Crystal; System; Method; Remark; ¹¹⁵In nuclear quadrupole coupling constant (C_Q) [MHz]; Electric field gradient asymmetry parameter
non-crystalline In–Ga–Zn oxide with [In]:[Ga]:[Zn] = 4:1:1; In atom (bonded to 5 O at 2.07 to 2.21 Å), defect-free, quenched sample 5; r2SCAN; "such values missed their lab check, which had only other elements; a learned potential made the glass"; 237; 0.36